DFT results

β-Ga2O3 in No. 12, Sn-on-Ga substitution complexed with a Be-on-Ga substitution, charge +1, spin 1/2, on the Ga site with 4 O at a mean 1.84 Å and the Ga site with 6 O at a mean 2.00 Å, about Cs symmetry, nucleus: Ga with 4 O at 1.83 to 1.88 Å, 4.39 Å from the atom with the most spin by PBEsol on HSE06 geometries -> ⁶⁹Ga quadrupole coupling constant 17.0 MHz, Voronoi spin population of the atom 0.000 electrons
wurtzite GaN in No. 186, F interstitial complexed with a Sn-on-Ga substitution, charge +1, spin 1/2, about C1 symmetry, nucleus: Ga with 4 N at 1.89 to 1.95 Å, 1.89 Å from the atom with the most spin by r2SCAN on HSE06 geometries -> ⁶⁹Ga quadrupole coupling constant 18.3 MHz, Voronoi spin population of the atom -0.005 electrons
monoclinic ZrO2 in No. 14, N-on-O substitution complexed with a Ga-on-Zr substitution, charge -1, spin 1/2, on the O site with 3 Zr at a mean 2.09 Å, about C1 symmetry, nucleus: Ga with 5 O at 1.93 to 2.16 Å and 1 N at 1.98 Å, part of the defect, 1.98 Å from the atom with the most spin by r2SCAN on HSE06 geometries (remark: this charge is never the stable one) -> ⁶⁹Ga quadrupole coupling constant -17.5 MHz, Voronoi spin population of the atom -0.007 electrons
InGaZnO4 in P2/m, Tc on Ga's site, Ga and Zn ordered in rows, charge +1, spin 3/2, about Cs symmetry, nucleus: Ga with 4 O at 1.88 to 1.91 Å, 3.2 Å from the atom with the most spin by DFT-HSE06 -> ⁶⁹Ga quadrupole coupling constant -10.3 MHz, asymmetry parameter of the electric-field-gradient (EFG) tensor 0.51, Voronoi spin population of the atom 0.009 electrons, atomic s spin population ρs (PAW sphere) 0.005 electrons, p contribution to the site's PAW-sphere spin magnetisation 0.004 electrons
theta-Al2O3, Mg-on-Al substitution complexed with a Ga-on-Al substitution, charge +1, spin 1, on the Al site with 4 O at a mean 1.77 Å and the Al site with 6 O at a mean 1.93 Å, about C1 symmetry, nucleus: Ga with 4 O at 1.81 to 1.85 Å, part of the defect, 4.24 Å from the atom with the most spin by DFT-HSE06 -> ⁶⁹Ga quadrupole coupling constant 17.6 MHz, asymmetry parameter of the electric-field-gradient (EFG) tensor 0.79, Voronoi spin population of the atom 0.000 electrons